Formula & Case & Theory & Remark & ¹⁷O QCC (C_Q) [MHz] & Electric field gradient asymmetry parameter \\
\hline
amorphous InGaZnO4 & O atom (bonded to 1 In, 1 Ga and 2 Zn; 3.99 Å from the defect) at an O vacancy holding one H (charge -1; as H on metal; the missing O was bonded to 2 In and 1 Zn; nearest metals In at 2.0 Å, In at 2.1 Å, Zn at 2.4 Å, Ga at 2.8 Å and Ga at 2.9 Å) & r2SCAN & such values missed their lab check; a learned potential made the glass; metals trap two of the electrons, and in HSE06 such forms are almost never as stable as charge +1 & -1.18 & 0.70 \\